At the r²SCAN level, PbNb$_6$S$_{16}$ (lead niobium sulfide) in Amm2 shows a lattice constant a of 4.730 Å, a lattice constant b of 12.82 Å, a lattice constant c of 17.50 Å, a density of 3.999 g/cm³, a mean distance to the nearest neighbour of 2.378 Å and a shortest distance from Pb to its first shell of neighbours of 2.842 Å.

At the rev-vdW-DF2 level, Ge$_2$AlTaO$_6$ in R$\bar{3}$ shows a mean electron effective mass of 1.46 m_e.

Experiment gives ZnS (phase not stated) a formation enthalpy of -202.9 kJ/mol (298 K). According to r²SCAN, ZnS in P42/mnm has a formation energy of -0.93 eV/atom.

According to optPBE-vdW, a 2D sheet of SnMoS$_4$ (tin molybdenum sulfide) (in-plane ε$_{xx}$ = ε$_{yy}$ = +0.8%) (remark: doubtful: the gap is so narrow that the bands may be crossed or inverted) has a theoretical smallest direct gap of 0.327 eV.

According to PET-OMat-S+D3(BJ) (machine-learned potential), Al$_2$WO$_6$ (aluminum tungsten oxide) in P$\bar{3}$1m has an elastic constant C44 of 216.5 GPa, a Poisson's ratio (Hill average) of 0.221, a longitudinal speed of sound in a polycrystal of 8.543 km/s, a transverse speed of sound in a polycrystal of 5.110 km/s and an elastic Debye temperature of 794.2 K.

At the r²SCAN level, ordered Ga$_{0.8}$Al$_{0.2}$As$_{0.2}$P$_{0.8}$ in Imm2 (applied [100]–[010] shear of +6.75%) shows a mean electron effective mass of 0.32 m_e.

At the LDA level, ordered HgSnSe$_{1.5}$Te$_{0.5}$ in Amm2 shows a density of states within about 0.2 eV of the Fermi level of 0.370 states/eV per atom.

According to M06-SX, Sc$_6$MnZnN$_2$ (scandium manganese zinc nitride) in R32 has a largest spin moment on one atom of 4.474 μB.

According to revTPSS, Cu2CoPbSe4 in I-42m has a density of states within about 0.2 eV of the Fermi level of 0.395 states/eV per atom, a spin polarisation near the Fermi level of 17.71 % and a largest spin moment on one atom of 2.029 μB.

At the HSEsol level, SrNiSe3 in P63mc shows a theoretical band gap of 0.00 eV.

At the PBEsol level, H-type La$_2$Si$_2$O$_7$ in P$\bar{1}$ (-0.8% [010] uniaxial strain) shows a theoretical band gap of 4.86 eV.

According to HISS, Mn$_2$B$_3$ (manganese boride) in P6$_3$/mmc has a shear modulus (Hill average) of 243.8 GPa, a Young's modulus (Hill average) of 591.6 GPa, an elastic constant C11 of 570.2 GPa, an elastic constant C12 of 222.9 GPa, an elastic constant C13 of 178.2 GPa and an elastic constant C33 of 821.4 GPa.

According to HSE06, the Y-Co-Rh-Pd compound Y$_4$CoRhPd in P2/m has a density of states within about 0.4 eV of the Fermi level of 0.424 states/eV per atom.

At the r2SCAN+rVV10 level, Nb$_9$AsO$_{25}$ in P4/n (+3% uniaxial deformation along [110], cell otherwise fixed) shows a hole mass (harmonic mean over directions) of 3.479 m_e, an energy relative to the unstrained cell of 10.88 meV/atom and a uniaxial stress, positive in tension of 8.201 GPa.

According to PBEsol, Ti3Si4C7 in R3m (+0.8% biaxial strain in the (0001) plane) has a volume of 11.5 Å³/atom.

According to HSE06, ordered PbCd$_{0.5}$Hg$_{0.5}$Se$_2$ in I$\bar{4}$2m has a theoretical band gap of 1.02 eV.